At the PBEsol+D3(BJ) level, monoclinic AuCa₂P in Cm, #8 shows an atomic volume of 24.8 Å³/atom. According to MVS, the neutral C vacancy (VC) (site 1 of 3) in tetragonal Zr₈C₄O in P-4m2, #115 (26-atom cell) has an electronic density of states near the Fermi level (within about 0.4 eV) of 0.491 states/eV per atom. At the LDA (VWN) level, cubic perovskite BaNbO3 in Pm-3m shows an electronic density of states near the Fermi level (within about 0.4 eV) of 0.248 states/eV per atom. According to GGA-PBEsol, a slab cut parallel to the (010) plane of PtSr₂I (about 9 Å thick (on the ordered crystal's own axes), with Br for the outermost I) has a calculated energy gap of 0.00 eV.